Calculated properties

When Y$_{4}$Fe$_{2}$O$_{9}$ (space group P2$_{1}$/c, no. 14) is calculated with r2SCANh (remark: the magnetic order is undecided), the magnetization M is 0.00 μB per atom.
We ran r2SCAN+rVV10 on NaLiHgSiS$_{4}$ (space group I$\bar{4}$, no. 82) and found that its magnetization M is 0.00 μB per atom.
When GaAlIr$_{2}$Te$_{8}$ (space group P2/m, no. 10) is calculated with r2SCAN+rVV10, the magnetization M is 0.00 μB per atom.
We ran HSE06 on MgP$_{2}$H$_{4}$ (space group I$\bar{4}$2d, no. 122) and found that its magnetization M is 0.00 μB per atom.
When SrCa$_{2}$(OH)F$_{5}$ (space group P3m1, no. 156) is calculated with r²SCAN, the magnetization M is 0.00 μB per atom.
When Au$_{2}$Zr$_{5}$N$_{4}$ (space group P$\bar{3}$m1, no. 164) is calculated with r²SCAN, the magnetization M is 0.00 μB per atom.
We ran PBEsol on Au$_{2}$HfAl (space group Fm$\bar{3}$m, no. 225) and found that its magnetization M is 0.00 μB per atom.
We ran PBEsol on YTh2C6 (space group C2/c) and found that its magnetization M is 0.00 μB per atom.
We ran PBEsol on UHf$_{3}$C$_{4}$ (space group Cmmm, no. 65) and found that its magnetization M is 0.00 μB per atom.
We ran r²SCAN on CaSn$_{3}$F$_{12}$ (space group P$\bar{1}$, no. 2) and found that its magnetization M is 0.00 μB per atom.
We ran r²SCAN on TiNbS (space group P4/nmm) and found that its magnetization M is 0.00 μB per atom.
When Sc$_{2}$TeSe$_{2}$ (space group R$\bar{3}$m, no. 166) is calculated with r2SCAN+rVV10, the magnetization M is 0.00 μB per atom.
When IrAsSe (space group R$\bar{3}$, no. 148) is calculated with r2SCAN+rVV10, the magnetization M is 0.00 μB per atom.
When CeTi$_{14}$Sn$_{4}$TcO$_{40}$ (space group P$\bar{1}$, no. 2) is calculated with r²SCAN, the magnetization M is 0.00 μB per atom.
We ran r²SCAN on ScIrS3 (space group R-3) and found that its magnetization M is 0.00 μB per atom.
When MgGa$_{4}$GeP$_{6}$ (space group C222, no. 21) is calculated with r²SCAN, the magnetization M is 0.00 μB per atom.
When BaLa$_{2}$IrPdPt (space group Cmcm, no. 63) is calculated with r2SCAN+rVV10, the magnetization M is 0.00 μB per atom.
When ZnAl2O4 spinel (space group Fd-3m) is calculated with HSEsol, the magnetization M is 0.00 μB per atom.
When CaCo$_{3}$Ti$_{4}$O$_{12}$ (space group Im$\bar{3}$, no. 204) is calculated with r2SCAN+U (remark: the magnetic order is undecided), the magnetization M is 0.45 μB per atom.
We ran r²SCAN on TiTa$_{3}$PbB$_{4}$ (space group Immm, no. 71) and found that its magnetization M is 0.00 μB per atom.
We ran r²SCAN on Ta$_{2}$TeSe$_{3}$ (space group P6$_{3}$/mmc, no. 194) and found that its magnetization M is 0.00 μB per atom.
We ran r2SCAN+U+rVV10 on NaGdTi16Ge14O48 (space group P1) (remark: the magnetic order is undecided) and found that its magnetization M is 0.09 μB per atom.
We ran HSE06 on nickel stannate (space group Ibca, no. 73) and found that its magnetization M is 0.00 μB per atom.
When PdAuIn$_{2}$ (space group Fm$\bar{3}$m, no. 225) is calculated with r²SCAN, the magnetization M is 0.00 μB per atom.
We ran PBEsol on CaMnF4 (space group P21/c) and found that its magnetization M is 0.00 μB per atom.
When LiVF$_{6}$ (space group R3, no. 146) is calculated with r2SCAN+U+rVV10, the magnetization M is 0.00 μB per atom.
We ran r2SCAN+rVV10 on Rb4BeNb2Te8 (space group P-1) and found that its magnetization M is 0.00 μB per atom.
We ran r2SCAN+rVV10 on tetragonal bismuth oxide bromide (space group P4/nmm, no. 129) and found that its magnetization M is 0.00 μB per atom.
We ran HSE06 on Y$_{11}$HfGe$_{6}$Se$_{6}$ (space group C2, no. 5) and found that its magnetization M is 0.00 μB per atom.
When Ti4Sb7Se17 (space group P1) is calculated with r2SCAN+D4, the magnetization M is 0.00 μB per atom.
We ran r²SCAN on Ti2MoB4C (space group R3m) and found that its magnetization M is 0.00 μB per atom.
We ran r²SCAN on Mg$_{2}$Zn$_{2}$TeS$_{3}$ (space group P$\bar{4}$m2, no. 115) and found that its magnetization M is 0.00 μB per atom.